α-quartz SiO2 (P3_221), N_O–B_Si complex, charge 0, spin 1, about C1 symmetry, nucleus: O with 2 Si at 1.59 to 1.62 Å, 2.63 Å from the atom with the most spin; HSE (remark: the ground state is unsure; HSE06, which gave the structure, may spread the hole too far); p contribution to the site's PAW-sphere spin magnetisation: 0.025 electrons
ordered Hf0.5Zr0.5O2 (Pc), Cu_Hf, polar orthorhombic phase, Hf and Zr in alternate (001) planes, charge +2, spin 3/2, about C1 symmetry, nucleus: O with 2 Hf at 2.08 to 2.16 Å, 1 Zr at 2.24 Å and 1 O at 2.31 Å, 5.03 Å from the atom with the most spin; HSE (remark: a lower, rearranged state exists); p contribution to the site's PAW-sphere spin magnetisation: 0.232 electrons
monoclinic HfO2, P_Hf, charge 0, spin 1/2, about C1 symmetry, nucleus: O with 1 P at 1.59 Å and 2 Hf at 2.19 to 2.22 Å, 1.59 Å from the atom with the most spin; HSE (remark: this charge is never the stable one); p contribution to the site's PAW-sphere spin magnetisation: 0.063 electrons
bixbyite In2O3, v_In–Mg_In complex, charge -1, spin 1/2, on the In site with 6 O at a mean 2.18 Å and the In site with 6 O at a mean 2.19 Å, about C1 symmetry, nucleus: O with 4 In at 2.16 to 2.26 Å, 3.61 Å from the atom with the most spin; HSE; p contribution to the site's PAW-sphere spin magnetisation: 0.014 electrons
β-Si3N4, Mg_Si, charge 0, spin 1, about Cs symmetry, nucleus: N with 2 Si at 1.73 Å and 1 Mg at 2.02 Å, 3.09 Å from the atom with the most spin; HSE; p contribution to the site's PAW-sphere spin magnetisation: 0.460 electrons
corundum (Al2O3), As_Al, charge +1, spin 1/2, about C3 symmetry, nucleus: O with 4 Al at 1.86 to 1.98 Å, 4.17 Å from the atom with the most spin, mean of 3 alike; HSE (remark: this charge is never the stable one); p contribution to the site's PAW-sphere spin magnetisation: 0.005 electrons
α-GaN, Si_N, charge 0, spin 1/2, about C1 symmetry, nucleus: N with 4 Ga at 1.93 to 1.97 Å, 3.26 Å from the atom with the most spin; HSE; p contribution to the site's PAW-sphere spin magnetisation: 0.051 electrons
sinoite (Si2N2O), H_i–N_O complex, charge -1, spin 1/2, about Cs symmetry, nucleus: N with 1 H at 1.03 Å and 2 Si at 1.70 Å, part of the defect, 1.7 Å from the atom with the most spin; HSE (remark: this charge is never the stable one); p contribution to the site's PAW-sphere spin magnetisation: -0.003 electrons
InGaZnO4 (P2/m), N on O's site next to Sn on Ga's site, Ga and Zn ordered in rows, charge +1, spin 1/2, on the O site with 2 Ga and 2 Zn at a mean 2.03 Å, about C1 symmetry, nucleus: N with 1 Ga at 1.92 Å, 1 Zn at 1.98 Å and 1 Sn at 2.03 Å, part of the defect and with the most spin; HSE; p contribution to the site's PAW-sphere spin magnetisation: 0.545 electrons
zincite (ZnO), v_Zn–Cu_Zn complex, charge 0, spin 3/2, about C1 symmetry, nucleus: O with 3 Zn at 2.00 to 2.01 Å, 3.89 Å from the atom with the most spin; HSE (remark: sensitive to the k-mesh); p contribution to the site's PAW-sphere spin magnetisation: 0.682 electrons
wurtzite AlN, As_N, charge +2, spin 1, about Cs symmetry, nucleus: N with 4 Al at 1.85 to 1.90 Å, 3.02 Å from the atom with the most spin; HSE; p contribution to the site's PAW-sphere spin magnetisation: 0.052 electrons
HfSiO4 (I41/amd), N on O's site next to interstitial H, charge +1, spin 1/2, about C1 symmetry, nucleus: O with 1 Si at 1.61 Å and 2 Hf at 2.18 to 2.26 Å, 2.54 Å from the atom with the most spin; HSE (remark: this charge is never the stable one); p contribution to the site's PAW-sphere spin magnetisation: 0.036 electrons